compound, case, functional, remark, stable charge with the Fermi level at the VBM of amorphous InGaZnO4 [e], stable charge with the Fermi level at the CBM of amorphous InGaZnO4 [e]
C_O with added H near the a-SiO2/a-InGaZnO4 interface, "in the amorphous InGaZnO4, 4.0 Å away from interface 1", TASK, one site in one model; shallow levels aren't counted; the passivant doesn't stay bonded at the defect; includes a wider rearrangement of the stack; its depth differs with its charge, 7, 5